{"formula": "CuCsSe", "sg": "Cmcm, #63", "xc": "HISS", "calculated maximum bandgap in the neighbourhood of the Fermi energy [eV]": 3.037, "calculated energy separation between the highest filled and lowest empty states [eV]": 3.037}
{"formula": "Ga₂In₃Sc₃N₈", "sg": "P2/m, #10", "case": "Mg(Ga) (site 2 of 2), 1 in 4", "xc": "HSE06 hybrid DFT", "remark": "doubtful: the cell isn't fully relaxed", "calculated maximum bandgap in the neighbourhood of the Fermi energy [eV]": 2.416, "calculated energy separation between the highest filled and lowest empty states [eV]": 0.000}
{"formula": "InB₃N₄", "sg": "P3m1, #156", "xc": "HSE06 hybrid DFT", "remark": "doubtful", "calculated maximum bandgap in the neighbourhood of the Fermi energy [eV]": 0.949}
{"formula": "4H-germanium carbide", "case": "V(Ge) (q = 0) (site 2 of 2), 32-atom cell", "xc": "DFT-LDA", "calculated maximum bandgap in the neighbourhood of the Fermi energy [eV]": 1.297, "calculated energy separation between the highest filled and lowest empty states [eV]": 0.000}
{"formula": "NaLiPo", "sg": "P4/nmm", "xc": "HISS", "calculated maximum bandgap in the neighbourhood of the Fermi energy [eV]": 2.272, "calculated energy separation between the highest filled and lowest empty states [eV]": 2.272}
{"formula": "AlLaB₂O₆", "sg": "R3̄, #148", "case": "S(O), 4.17% S", "xc": "DFT (PBEsol)", "calculated maximum bandgap in the neighbourhood of the Fermi energy [eV]": 3.893, "calculated energy separation between the highest filled and lowest empty states [eV]": 3.893}
{"formula": "Sb₄SSeTe₄", "sg": "R3m, #160", "xc": "HISS", "calculated maximum bandgap in the neighbourhood of the Fermi energy [eV]": 0.266, "calculated energy separation between the highest filled and lowest empty states [eV]": 0.266}
{"formula": "CrVO4-type aluminum phosphate", "case": "As(P), 1 in 8", "xc": "optB88-vdW", "calculated maximum bandgap in the neighbourhood of the Fermi energy [eV]": 4.722, "calculated energy separation between the highest filled and lowest empty states [eV]": 4.722, "experiment": "undoped AlPO4 (phase not stated): optical gap = 8.1 eV"}
{"formula": "6H-zinc sulfide", "case": "Zr(Zn) (site 3 of 3), 1 in 18", "xc": "HSE06 hybrid DFT", "calculated maximum bandgap in the neighbourhood of the Fermi energy [eV]": 2.481, "calculated energy separation between the highest filled and lowest empty states [eV]": 0.509, "experiment": "undoped ZnS (6H, P63mc): band gap = 3.84 eV"}
{"formula": "orthorhombic SrSnO3", "sg": "Pnma", "xc": "r²SCAN+rVV10", "calculated maximum bandgap in the neighbourhood of the Fermi energy [eV]": 2.705, "calculated energy separation between the highest filled and lowest empty states [eV]": 2.705, "experiment": "optical gap = 3.88 eV (298 K, direct allowed, undoped sample, UV-visible absorption)"}
{"formula": "Al₃Ga₃P₄Sb₂", "sg": "Cm, #8", "xc": "HSE06 hybrid DFT", "calculated maximum bandgap in the neighbourhood of the Fermi energy [eV]": 1.450, "calculated energy separation between the highest filled and lowest empty states [eV]": 1.450}
{"formula": "Bi₂Mg₂NaRb", "sg": "P4mm, #99", "xc": "HSE06 hybrid DFT", "calculated maximum bandgap in the neighbourhood of the Fermi energy [eV]": 0.649, "calculated energy separation between the highest filled and lowest empty states [eV]": 0.649}
{"formula": "rutile germanium dioxide", "sg": "P4₂/mnm, #136", "case": "B(Ge), 25% B", "xc": "r²SCAN+SOC", "calculated maximum bandgap in the neighbourhood of the Fermi energy [eV]": 2.188, "calculated energy separation between the highest filled and lowest empty states [eV]": 0.000, "experiment": "undoped GeO2 (rutile, P42/mnm): band gap = 4.6 eV"}
{"formula": "CsSrBr₃ (cesium strontium bromide)", "sg": "R3̄, #148", "case": "Xeᵢ (q = 0), 30-atom cell", "xc": "HSE06 hybrid DFT", "calculated maximum bandgap in the neighbourhood of the Fermi energy [eV]": 5.460, "calculated energy separation between the highest filled and lowest empty states [eV]": 5.460}
{"formula": "rhombohedral BaBiO3", "case": "Ir substitutional on Bi (site 2 of 2), site fraction 1/8", "xc": "HSE06 hybrid DFT", "remark": "doubtful: the cell isn't fully relaxed", "calculated maximum bandgap in the neighbourhood of the Fermi energy [eV]": 0.611, "calculated energy separation between the highest filled and lowest empty states [eV]": 0.611, "net magnetic moment of the simulation cell (spin only) [Bohr magnetons]": 2, "maximum site-projected spin moment [Bohr magnetons]": 1.094}
{"formula": "TeO₂ (tellurium dioxide)", "sg": "P2₁2₁2₁, #19", "xc": "B3LYP", "calculated maximum bandgap in the neighbourhood of the Fermi energy [eV]": 4.657, "calculated energy separation between the highest filled and lowest empty states [eV]": 4.657, "experiment": "TeO2 (amorphous): optical gap = 3.44 eV"}